hexagonal CaF6KSc [P-6, No. 174]
functional: r2SCAN meta-GGA
mean atomic volume: 12.2 Å³ per atom

TaNb3C2N2 [P3m1]
functional: r2SCAN meta-GGA
mean atomic volume: 11.2 Å³ per atom

orthorhombic Ag2Se3Si [Cmc2_1, No. 36]
functional: r2SCAN+D4
mean atomic volume: 24.3 Å³ per atom

cubic Ba2O6PdTi [Fm-3m, No. 225]
functional: BEEF-vdW
mean atomic volume: 13.3 Å³ per atom